DFT results

According to rev-vdW-DF2//r²SCAN+rVV10, the reaction MoO2Cl2 → MoO2Cl* + Cl* (with one of the surface's O pulled off it and onto the Mo in the product's settled form) on amorphous HfO2 with 6.7 F per nm² (1.19 nm² cell) (remark: r2SCAN+rVV10 missed its lab check on barriers; one patch of a glass that a learned potential made; the slab has a lower form) has an apparent activation energy relative to the separated reactants of -0.54 eV.
According to optB88-vdW//r²SCAN+rVV10, the reaction O-H* + MoCl5 → O-MoCl4* + HCl at a full inhibitor layer of benzoic acid (bound by PhCOOH + OH* → C7H5O2* + H2O; 4.5 per nm²) on amorphous Al2O3 with 7.2 OH per nm² (1.11 nm² cell) (remark: not checked against measurements; from a constrained structure, not a true saddle; one patch of a glass that a learned potential made; the slab has a lower form) has an apparent activation energy relative to the separated reactants of 4.14 eV, an activation energy Ea referenced to the adsorbed state of 4.82 eV and a ΔETS, inhibited minus uninhibited surface, each at its best site of 5.37 eV.
At the optB88-vdW//r²SCAN+rVV10 level, the reaction [C6H5N]H* + AlEt3 → [C6H5N]AlEt2* + C2H6 (AlEt3 = triethylaluminium) at a full inhibitor layer of aniline (bound by aniline → C6H6N* + ½ H2; 5.4 per nm²) on bare Cu(111) surface (1.48 nm² cell) (remark: not checked against measurements; a lower path may exist; from a constrained structure, not a true saddle) shows an apparent activation energy relative to the separated reactants of 5.00 eV and an activation energy Ea referenced to the adsorbed state of 5.71 eV.
At the optB88-vdW//r²SCAN+rVV10 level, the reaction SiH(NMe2)3 → SiH(NMe2)2* + NMe2* (SiH(NMe2)3 = tris(dimethylamino)silane) at a full inhibitor layer of butanethiol (bound by BuSH → C4H9S* + ½ H2; 6.1 per nm²), less one molecule per cell, on bare W(110) surface (1.48 nm² cell) (remark: not checked against measurements; from a constrained structure, not a true saddle; the inhibitors move aside, over an unknown barrier; the reference layer relaxed to a lower form) shows an apparent activation energy relative to the separated reactants of 4.26 eV, an activation energy Ea referenced to the adsorbed state of 5.02 eV and a ΔETS, inhibited minus uninhibited surface, each at its best site of 5.88 eV.